Calculated properties

formula & system & theory & remark & product-state bond length of the newly formed Co–O bond [Å] \\
\hline
hydroxylated α-Al$_{2}$O$_{3}$(0001) with 15.3 bridging OH/nm² & reaction O-Co(C5H5)* + H2O → O-Co(OH)* + CpH (co-reactant's ligand exchange; following O-H* + CoCp2 → O-Co(C5H5)* + CpH; the grafted Co is bonded to one O and two OH of the surface), surface cell area 1.37 nm² & r2SCAN+rVV10 & the reference surface isn't in its lowest form; the reference surface relaxed to a lower form; the surface rearranged as it relaxed & 1.80 \\